Calculated properties

According to r²SCAN, Li₅BCH₂ in P-6m2 has a cohesive energy of 3.24 eV/atom and a states at Fermi level of 0.11 per eV per atom.

At the r²SCAN level, LiCoNiAl4 in P4/mmm shows a cohesive energy of 4.00 eV/atom and a states at Fermi level of 0.48 per eV per atom.

According to r²SCAN, Ti₄MgC₂S in P-6m2 has a cohesive energy of 5.80 eV/atom and a states at Fermi level of 0.448 per eV per atom.

According to r²SCAN+rVV10, CrBa₃N₃ in P6₃/m has a cohesive energy of 4.54 eV/atom.

According to r²SCAN+rVV10, Hf₅N₄Se₄ in P2/m has a cohesive energy of 6.69 eV/atom.

According to r²SCAN, Ca₃SbH₉B₂ in P2₁ has a cohesive energy of 3.36 eV/atom.

According to r²SCAN, Ni3CdInS2 in R-3m has a cohesive energy of 3.78 eV/atom and a states at Fermi level of 0.462 per eV per atom.